* wurtzite-derived N4WZn3, V_N center, Wyckoff site 2a, x = 0, y = 0.14, z = 0.62: DD-RSH-CAM (remark: further charges may be stable) charge-state transition level (+1/+2) referenced to the VBM 0.72 eV, charge-state transition level (+1/+2) under the CBM 3.49 eV, charge-state transition level (0/+1) referenced to the VBM 2.74 eV, donor ionization energy (0/+1) 1.47 eV, acceptor ionization energy (-1/0) 3.16 eV, charge-state transition level (-1/0) under the CBM 1.05 eV
* celestine (strontium sulphate) (Pnma, #62), C_O center, Wyckoff position 4c at (0.41, 0.25, 0.91): r2SCAN with HSE06 band edges photoluminescence linewidth at room temperature for recombination of a conduction-band electron with the defect in charge state -1 0.79 eV